DFT results

Calculations on monoclinic AlCa₂O₅Ti (Cc) with r2SCAN+U yield a magnitude of e²qQ/h at the Ti site of 23.2 MHz and a highest Ti NQR frequency of 4.81 MHz. With r2SCAN+U, we obtain for monoclinic Cu₂F₉Rb₃Zn (C2) a magnitude of e²qQ/h at the Zn site of 2.40 MHz and a highest Zn NQR frequency of 0.675 MHz. With r²SCAN, we obtain for Pt2TaAl (P4/mmm) a magnitude of e²qQ/h at the Al site of 0.344 MHz and a highest Al NQR frequency of 0.103 MHz. Calculations on tetragonal AgAs₂BaCu (I-4m2) with r²SCAN yield a magnitude of e²qQ/h at the As site of 167 MHz and a highest As NQR frequency of 83.6 MHz. With r2SCAN+rVV10, we obtain for trigonal CeCs₂LaS₄ (P-3m1) a magnitude of e²qQ/h at the La site of 29.4 MHz and a highest La NQR frequency of 6.31 MHz. With r2SCAN+U, we obtain for trigonal BiCoO₆Te (P-31c) a magnitude of e²qQ/h at the Co site of 2.62 MHz, a highest Co NQR frequency of 0.562 MHz, an EFG tensor eigenvalue Vzz for Te of 4.77 ×10²¹ V/m², a (Vxx − Vyy)/Vzz at the Te site of 0.00, an EFG tensor eigenvalue Vzz for O of -11.0 ×10²¹ V/m² and a (Vxx − Vyy)/Vzz at the O site of 0.65. With r²SCAN, we obtain for orthorhombic CuIn₅LaNi (Imm2) a magnitude of e²qQ/h at the Ni site of 1.39 MHz, a highest Ni NQR frequency of 0.709 MHz, an EFG tensor eigenvalue Vzz for Cu of 1.27 ×10²¹ V/m², a (Vxx − Vyy)/Vzz at the Cu site of 0.07, a magnitude of e²qQ/h at the Cu site of 6.75 MHz and a highest Cu NQR frequency of 3.38 MHz. With r²SCAN, we obtain for orthorhombic La₂PdSr (Cmcm) a magnitude of e²qQ/h at the La site of 31.4 MHz, a highest La NQR frequency of 6.39 MHz, an EFG tensor eigenvalue Vzz for Pd of 10.9 ×10²¹ V/m², a (Vxx − Vyy)/Vzz at the Pd site of 0.74, a magnitude of e²qQ/h at the Pd site of 173 MHz and a highest Pd NQR frequency of 47.8 MHz.